HSE06 run on AlAg2BTe3Se (No. 1) (remark: doubtful: it includes the strain energy of another functional's geometry) finished: ΔE_mix vs. I-4 Ag2AlBSe4 and I-4 Ag2AlBTe4 = 9.421 meV/atom